First-principles data

HSE06 on r²SCAN geometries gives an O atom (bonded to 1 In and 2 Ga at 1.86 to 2.23 Å) in amorphous phase of InGaZnO4 (270 K/ps quench) (melt-quench model no. 3, without defects) (remark: such values missed their lab check; a learned potential made the glass) a ¹⁷O quadrupolar coupling constant C_Q of 5.61 MHz.
r²SCAN+rVV10 predicts that the reaction O-H* + MoO2Br2 → O-MoO2Br* + HBr at a full inhibitor layer of bis(dimethylamino)dimethylsilane (bound by SiMe2(NMe2)2 + H* → SiC4H12N* + C2H7N; 2.1 per nm²), less one molecule per cell, on OH-terminated amorphous SiO2 (4.1 OH nm⁻²) (1.45 nm² surface unit cell) (remark: not checked against measurements; one patch of a glass that a learned potential made; the reference layer relaxed to a lower form; the slab has a lower form) has an adsorbed-product state energy with respect to the isolated reactants of -0.24 eV and a reaction energy between isolated reactants and isolated products of -0.14 eV.
rev-vdW-DF2 gives the reaction NbH3(Cp)* → NbH2(Cp)* + H* on Si-terminated NbSi2(10-12) (remark: this method puts whole depositions too far uphill; the surface itself rearranges) an energy of reaction with all species adsorbed separately of -0.58 eV.
scalar-relativistic r²SCAN gives an isolated neutral Ni–Se atom pair (lowest unrestricted SCF solution located) a Nα − Nβ at R = 1.2 Å of 2, a Nα − Nβ at R = 1.3 Å of 2, a Nα − Nβ at R = 1.4 Å of 2, a Nα − Nβ at R = 1.5 Å of 2, a Nα − Nβ at R = 1.6 Å of 2 and a Nα − Nβ at R = 1.8 Å of 2.
harmonic transition-state theory on rev-vdW-DF2 gives the reaction TaF5* + AlCl3* → AlCl3F* + TaF4* on the Al-terminated Al3Ta(110) surface (remark: this method missed its lab check on barriers) a log10 of the forward rate coefficient in s⁻¹ per surface site at 200 °C, for unit coverages of the reactants of 9.6, a log10 of the forward rate coefficient in s⁻¹ per surface site at 300 °C, for unit coverages of the reactants of 10.1, a log10 of the forward rate coefficient in s⁻¹ per surface site at 400 °C, for unit coverages of the reactants of 10.5 and a log₁₀(k_−1/s⁻¹), reverse step, per site with θ = 1 for each reacting adsorbate, T = 300 °C of 7.4.
PBEsol at r²SCAN's lattice gives a N self-interstitial in beta-silicon nitride (charge state -3, C_3h symmetry) an average N–Si bond length over 3 bonds to the defect N of 1.759 Å.
RPBE on rescaled rev-vdW-DF2 geometries gives one As atom filling a single Ni vacancy 0.1 Å beneath the Ni/Si-terminated (010) facet of NiSi (shortest axis b, longest axis c, arsenic relaxes out of the lattice site) (remark: the same calculation in rev-vdW-DF2 missed its lab check on pure metals) an incorporation energy of As in place of Ni (As supplied by gaseous AsH3 minus 3/2 H2, removed atom added to the ferromagnetic Ni crystal) of -0.09 eV and a solute segregation energy (zero at the corresponding site 5.0 Å deep, negative where this site is more stable) of -3.14 eV.
r²SCAN+rVV10 with PBEsol's Born charges and ε∞ gives rock-salt-structured MgO with Mg-site Be substitution (1 in 16 f.u.) ((001) film clamped to the lattice of NbN, space group Cm, pseudocubic axes a ≤ b, single domain at 0 K and fixed strain) (remark: this method missed its lab check; r2SCAN+rVV10 misses the rise in permittivity seen in real (Be,Mg)O films) a mean static relative permittivity of 15.9, a static dielectric constant perpendicular to the film of 7.26, an a-axis static dielectric constant of 20.2, a b-axis static dielectric constant of 20.2 and a static permittivity parallel to the c axis of 7.26.
optB88-vdW//rev-vdW-DF2 gives Ir(EtCp) adsorbed on Si-terminated IrSi(011) (axes b < a < c) (remark: the same calculation in rev-vdW-DF2 missed its lab check) a formation energy with Ir(s), CH4(g) and H2(g) as reference states of 5.71 eV.
r²SCAN with spin–orbit coupling gives SrPb3 [Pm-3m] (r2SCAN structure) (remark: the lattice has imaginary phonons at 295 K in one or more functionals) an average carrier speed at the Fermi level of 7.07 ×10⁵ m/s.
DFT (PBEsol) predicts that a free-standing 0.73 nm thick (110) film of Co [Fm-3m] (6 atomic layers) has a max. site magnetic moment of 1.81 Bohr magnetons, a min. on-site moment μ_min (negative if antiparallel to μ_max) of 1.55 Bohr magnetons and a Σμ_i over all atoms in the 6-atom cell of 9.98 Bohr magnetons.
r²SCAN+rVV10 predicts that the reaction Si-N + H2 → Si-H + H-N of one molecule with one Si-N bond in amorphous Si44N62H26 (a model of SiN:H at 20 at.% H concentration) (at one 1.78 Å bond picked for a low product, with the attacked Si bonded to 4 N, and the leaving N to 3 Si at angles of 124° and 124° to the bond, in the product) (remark: the glass is a bond-switching model) has a Bader effective charge of the Si being attacked of 2.96 e, a Bader charge q(N) of the leaving atom of -1.96 e, a Bader effective charge of the attacking H atom from the molecule of -0.65 e and a net Bader charge on the transferring H of 0.42 e.
r²SCAN with HSE06 band edges predicts that Ba on Si's site in 3C-SiC [F-43m] (in the growth that favours it most, with chemical potentials relative to the elements of -0.53 eV for Ba and -0.52 eV for Si) (remark: not converged with the cell's size; the defect may not keep this charge in a larger cell; an unsure finite-size correction; not checked against measurements) has a formation energy at the VBM for charge state +3 of 8.11 eV.
r²SCAN ΔSCF on HSE06 geometries gives an O atom (bonded to 2 Si at 1.64 to 1.65 Å with an angle of 142°; 0.4 Å into the Si0.5Ge0.5 from the interface) in a stack of SiO2/Si0.5Ge0.5(001) strained to Si (remark: atoms' shifts narrowly missed their lab check; one small model of the interface; the alloy is an ordered stand-in; includes this model's interface dipole) an O 1s binding energy shift relative to the average inside the amorphous SiO2 of -1.37 eV.
B2GP-PLYP-D3(BJ)//ωB97X-D3(BJ) predicts that the gas-phase dissociative ionization e⁻ + Hf(NH2)(NMe2)3 → Hf(NH2)(NMe2)2⁺ + NMe2 + 2 e⁻ (remark: not checked against measurements) has a thermodynamic threshold (T = 0 K) of 9.52 eV.
r2SCAN meta-GGA gives an In atom (neighbours O at 2.10, 2.13, 2.18, 2.34 and 2.46 Å; H at 1.92 Å; nearest metal In at 3.07 Å; 1.92 Å from the defect) at an O vacancy holding two H (charge +2; as one H on metal and a hydroxyl; the missing O was bonded to 2 In and 2 Zn; nearest metals In at 2.2 Å, In at 2.6 Å, Zn at 2.7 Å, Zn at 3.0 Å and In at 3.8 Å) in a-In–Ga–Zn–O with cation ratio In:Ga:Zn = 2:1:2 (remark: such values missed their lab check, which had only other elements; a learned potential made the glass; the structure isn't a minimum in HSE06) a QCC C_Q for In-115 of -215 MHz and an asymmetry ηQ of the quadrupole coupling tensor of 0.53.